Simulation summary

We ran r2SCAN meta-GGA on a $\mathrm{Zr_{Ti}}$ center (next to 8 Ti) in AuNb$_2$Ti$_5$ in I4/mmm (1 in 20) and found that its lattice parameter a is 6.462 Å, its c-axis length is 6.534 Å, its mean distance between the dopant and its 8 nearest neighbours is 2.855 Å and its relative variation of the volume per atom is 0.838 %.
When a $\mathrm{v_{Sc}}^{0}$ center (site 3 of 3) in Cu$_4$Sc$_3$Y in P4/mmm (32-atom cell) is calculated with r2SCAN meta-GGA, the D(E) averaged from about 0.4 eV below to about 0.4 eV above E$_F$ is 0.754 states/eV per atom.
We ran DFT (PBEsol) on Nb$_4$NaK$_3$O$_{12}$ in Im-3m and found that its CBM effective mass is 0.38 m_e.
We ran r2SCAN meta-GGA on a $\mathrm{I_{S}}$ center (site 1 of 2) in ordered CdS$_{0.5}$Se$_{0.5}$ in I2$_1$2$_1$2$_1$ (1 in 8) and found that its calculated width of the largest electronic gap close to E$_F$ is 1.204 eV and its calculated HOMO-LUMO gap is 0.000 eV.
We ran N12 on NiPtPd$_2$S$_8$ in C2/m (remark: doubtful: it includes the strain energy of another functional's geometry) and found that its E$_{form}$ is -0.12 eV per atom.
We ran r2SCAN meta-GGA on a sheet of HfSnS4 and found that its valence band maximum below the vacuum level is 7.07 eV.
We ran DFT-LDA on a (11-20)-oriented surface of InAuZr in P6$_3$mc (6.9 Å film) and found that its work function φ is 4.71 eV.
When a $\mathrm{C_{N}}$ center in a sheet of zirconium chloronitride (1 in 8) is calculated with MS1 (remark: doubtful), the work function φ is 6.71 eV.